Calculated properties

We ran LAK on As3O4I (P4/mmm) (remark: doubtful: it includes the strain energy of another functional's geometry) and found that its formation energy is -0.67 eV per atom.
We ran DFT (PBEsol) on the Sr-Pd-Al compound SrPdAl3 (I4mm) and found that its bulk modulus is 74 GPa.
We ran r2SCAN meta-GGA on Ti3V3C2N4 (P3m1) and found that its lattice constant a is 2.961 Å, its lattice constant c is 14.53 Å, its density is 5.669 g/cm³ and its mean distance to the nearest neighbour is 2.076 Å.
When the Ca-Mg-Bi compound CaMgBi (I4/mmm) is calculated with DFT (PBEsol) (remark: without LO-TO splitting), the highest zone-center phonon is 233 cm⁻¹.
We ran r2SCAN meta-GGA on Cs2TlPO4 (Imm2) (remark: without LO-TO splitting) and found that its highest zone-center phonon is 1020 cm⁻¹.
We ran r2SCAN meta-GGA on the Mn-Co-Tl compound Mn2Co3Tl (Cmmm) (at the lattice parameters of Mn2Co3Al) and found that its density of states within about 0.2 eV of the Fermi level is 0.694 states/eV per atom, its spin polarisation near the Fermi level is 15.40 % and its largest spin moment on one atom is 3.068 μB.
When Sn2Cd2SeTe3 (Pm) is calculated with DD-r2SCANH, the calculated band gap is 1.13 eV.
When the Fe-Al compound FeAl (Imma) (pressure: 6 GPa) is calculated with PBEsol+DMFT (remark: doubtful: the cells may differ in a second way, such as a distortion that only some of them made, so their differences needn't come from the stated change), the largest lasting moment of a d shell in the paramagnet is 0.964 μB, the largest instantaneous moment of a d shell is 1.910 μB and the mass enhancement of the quasiparticles is 2.579.
When K2HfTeO6 (Fm-3m) (+2.4% uniaxial strain along [001]) is calculated with DFT (PBEsol), the lowest optical phonon at the zone centre (negative if imaginary) is 113.0 cm⁻¹, the mean electronic relative permittivity is 4.284, the long-wavelength refractive index (mean over directions) is 2.070 and the birefringence (extraordinary less ordinary index) is 0.011.
We ran MACE-MPA-0 (machine-learned potential) on the Mn-V-W compound MnV4W (F-43m) (remark: without LO-TO splitting) and found that its highest zone-center phonon is 216 cm⁻¹.
We ran WC on Mn2Ge (manganese germanide) (P63/mmc) ((0001) biaxial strain, ε = +1%) and found that its calculated band gap is 0.00 eV.
We ran optPBE-vdW on Zr2NiAl8 (P4/mmm) and found that its formation energy is -0.49 eV per atom.
We ran PET-OMat-S+D3(BJ) (machine-learned potential) on Hf2ZrSnSe8 (hafnium zirconium tin selenide) (P3m1) ([11-20], [0001] shear strain component = +1.2%) and found that its lowest optical phonon at the zone centre (negative if imaginary) is 17.32 cm⁻¹.
We ran DFT (PBEsol) on LiYTe2 (P3m1) and found that its volume is 30.3 Å³ per atom.
We ran DFT (PBEsol) on GeSi4C5 (P3m1) and found that its electron effective mass is 0.36 electron masses.
When BaZrSiO5 (C2/c) is calculated with r2SCAN meta-GGA (remark: doubtful), the hole mass (harmonic mean over directions) is 2.113 m_e.
We ran r2SCAN meta-GGA on Al5N2P3 (R3m) (remark: doubtful: the gap is so narrow that the bands may be inverted) and found that its hole mass (harmonic mean over directions) is 0.405 m_e.
We ran DFT (PBEsol) on cuprite Cu2O ((110) biaxial strain, ε = +2%) and found that its energy relative to the unstrained cell is 1.062 meV/atom and its mean in-plane stress, positive in tension is 0.749 GPa.
We ran DFT-LDA on FeNbF6 (Fm-3m) (+1% biaxial strain in the (001) plane, other dimensions held) and found that its magnetic moment is 0.38 μB per atom.
We ran AM05 on Y2PbSnO6 (yttrium lead tin oxide) (R-3) and found that its calculated band gap is 3.26 eV.
When the In-Ni-Cu-Sn compound InNiCu2Sn8 (I4/mmm) is calculated with MACE-MPA-0 (machine-learned potential), the volume is 24.6 Å³ per atom.
When CsAgHfF6 (P312) (+4.5% shear strain between [1-100] and [11-20]) is calculated with HSE06 hybrid DFT, the mean distance to the nearest neighbour is 2.176 Å, the shortest distance from Ag to its first shell of neighbours is 2.493 Å and the longest distance from Ag to its first shell of neighbours is 2.527 Å.
When Cs2ZnF4 (I4/mmm) is calculated with DFT (PBEsol), the bulk modulus is 36 GPa.
We ran DFT (PBEsol) on MgAgAsO4 (Cmcm) and found that its lowest optical phonon at the zone centre (negative if imaginary) is 51.17 cm⁻¹, its mean electronic relative permittivity is 4.080 and its long-wavelength refractive index (mean over directions) is 2.020.